FeRhO4 (P21/c) was studied in r2SCAN+U, where its electron occupation of the 3d subshell per iron atom equals 5.6, its occupied Fe 3d band center relative to the Fermi level equals -6.30 eV, its electron occupation of the 4d subshell per rhodium atom equals 6.8, its occupied Rh 4d band center relative to the Fermi level equals -3.82 eV, its electron occupation of the 2p subshell per oxygen atom equals 4.9 and its occupied O 2p band center relative to the Fermi level equals -3.65 eV.